ZnGeP2 (zinc germanium diphosphide) (P-4m2, no. 115); r²SCAN; ω_max: 406 cm⁻¹; highest zone-center longitudinal optical phonon frequency: 399 cm⁻¹; centroid of the phonon DOS: 245 cm⁻¹; θ_D (from mean phonon frequency): 470 K; max. phononic bandgap width: 74 cm⁻¹; ZPE: 45.5 meV per atom [experimental value: ZnGeP2 (tetragonal, I-42d): Debye temperature = 428 K (single crystal)]